Computed values

When orthorhombic YF5 in Cmmm is calculated with PBE, the average volume per atom is 14.6 Å³/atom. When trigonal MnPd2F6 in P312 is calculated with r2SCAN+U, the average volume per atom is 13.4 Å³/atom. We ran r2SCAN+rVV10 on tetragonal LiVMoF6 in P4_2nm and found that its total magnetic moment per atom is 0.00 μB per atom. We ran r2SCAN+rVV10 on rhombohedral Lu3SeSF5 in R3m and found that its average volume per atom is 14.2 Å³/atom.